| crystal | symmetry | system | functional | remark | result |
|---|---|---|---|---|---|
| Ag2Se (disilver selenide) | No. 19 | - | r2SCAN | - | calculated E_gap (HOMO-LUMO) 0.000 eV |
| wurtzite indium monoarsenide | No. 186 | (0001) biaxial strain, ε∥ = -2% | LDA | - | calculated E_gap (HOMO-LUMO) 0.000 eV |
| Sn2S3Se | P3m1 | P substituting for S (site 3 of 3), 1 in 12 | LDA | - | calculated E_gap (HOMO-LUMO) 0.000 eV |
| HfPtSi | No. 62 | Pt-site Au, with 12.5% gold | PBE | - | calculated E_gap (HOMO-LUMO) 0.000 eV |
| SnC | P63mc | N substituting for C (site 2 of 3), 1 in 24 | HSE06 | - | calculated E_gap (HOMO-LUMO) 0.000 eV |
| BaPdF4 | I4/mcm | - | HSE06@PBE | - | calculated E_gap (HOMO-LUMO) 3.438 eV |
| ordered SnSe0.25Te0.75 | No. 12 | Sn-site Al (next to 2 Se and 4 Te), with 12.5% aluminum | LDA | - | calculated E_gap (HOMO-LUMO) 0.000 eV |
| In4PN3 | P-43m | Ge substituting for P, 1 in 4 | PBE | - | calculated E_gap (HOMO-LUMO) 0.000 eV |
| In5AlN6 | P3m1 | neutral Li interstitial, 36-atom cell | PW91 | - | calculated E_gap (HOMO-LUMO) 0.000 eV |
| In2GaSb3 | No. 8 | - | PBE | - | calculated E_gap (HOMO-LUMO) 0.053 eV |
| PbGe2SeTe2 | P3m1 | neutral Te vacancy (6-fold site), 24-atom cell | PBEsol | - | calculated E_gap (HOMO-LUMO) 0.160 eV |
| BN (boron nitride) | No. 187 | neutral B interstitial, 36-atom supercell at -3% (0001) epitaxial strain | HSE06@PBE | - | calculated E_gap (HOMO-LUMO) 1.895 eV; total magnetization of the cell 1 μ_B; largest single-site spin moment (m_max) 0.133 μ_B |
| InGa3N4 | P3m1 | neutral N vacancy (site 1 of 4), 32-atom cell | PBEsol | - | calculated E_gap (HOMO-LUMO) 0.000 eV |
| K5NaSb2O8 | P2 | N substituting for O (site 2 of 4), 6.25% N | HSE06@PBE | - | calculated E_gap (HOMO-LUMO) 2.716 eV; total magnetization of the cell 1 μ_B; largest single-site spin moment (m_max) 0.295 μ_B |
| NiGa2S4 (nickel thiogallate) | No. 12 | neutral vacancy on the Ga sublattice, 28-atom supercell | rev-vdW-DF2 | doubtful | calculated E_gap (HOMO-LUMO) 0.020 eV |
| ordered In0.25Ga0.25Al0.5N | No. 6 | N-site C (next to 3 Al and 1 Ga), with 25% carbon | WC | - | calculated E_gap (HOMO-LUMO) 0.000 eV |
| wurtzite aluminium nitride | No. 186 | neutral N-on-Al antisite defect, 36-atom supercell | PBE0@PBE | - | calculated E_gap (HOMO-LUMO) 2.799 eV |
| Al5BN6 | R3 | neutral B interstitial, 48-atom cell | r2SCAN | - | calculated E_gap (HOMO-LUMO) 1.708 eV |
| ordered Sc0.5In0.5N | No. 166 | N-site C (next to 6 In), with 25% carbon | r2SCAN | - | calculated E_gap (HOMO-LUMO) 0.000 eV |
| B2NAs | No. 115 | - | r2SCAN | - | calculated E_gap (HOMO-LUMO) 0.084 eV |
| In5P3AsSb | Cm | neutral As-on-P antisite (site 2 of 3), 30-atom cell | optB88-vdW | - | calculated E_gap (HOMO-LUMO) 0.000 eV |
| PNbS4 | No. 82 | Nb-site W, 1/8 substitution | PBEsol | - | calculated E_gap (HOMO-LUMO) 0.000 eV |
| Ga2AlSb3 | No. 8 | neutral vacancy on the Sb sublattice (next to 1 Al and 3 Ga), 30-atom supercell | r2SCAN+D4 | - | calculated E_gap (HOMO-LUMO) 0.000 eV |
| NaCl-type barium monosulfide | - | neutral Ba interstitial, 32-atom supercell | PBEsol | - | calculated E_gap (HOMO-LUMO) 0.000 eV |